Simulation summary

Task: estimate the PET-OMat-S (machine-learned potential) result for ordered In3Se0.5S0.5 in P2/m, No. 10.
Answer: In3Se–In3S mixing energy (R-3m endmembers as reference) 3.676 meV/atom

Q: What does r2SCAN+rVV10 give for ordered In3Se0.75S0.25 in R-3m, No. 166 (remark: doubtful: it includes the strain energy of another functional's geometry)?
A: The In3Se–In3S mixing energy (R-3m endmembers as reference) is 1.944 meV/atom.